DFT results

Compound; System; Functional; Remark; Core-level Zn 2p3/2 binding-energy shift (relative to Zn bonded to 2 C in gaseous ZnMe2) [eV]
amorphous InGaZnO4 with 6.9 OH groups/nm²; Zn atom (bonded to 2 C, and to O of the surface) of intact adsorbed ZnMe2, areal coverage of 0.86 per square nanometer; HSE06 ΔSCF on r²SCAN+rVV10 geometries; "not checked against measurements; one small patch, and a learned potential made the glass; the surface is metastable, as it has a lower form"; -2.14